First-principles data

When an O dangling bond (backed by three Hf) with Cl in place of the O near the interface of amorphous HfO2 on monolayer WS2 (1.5 Å into the amorphous HfO2 from interface 2) is calculated with HISS (remark: one site in one model; not checked against measurements), the passivation reaction energy (negative if exothermic) exchanging atoms with Cl2 molecules and O2 molecules (Fermi level at mid-gap of monolayer WS2) is 0.20 eV.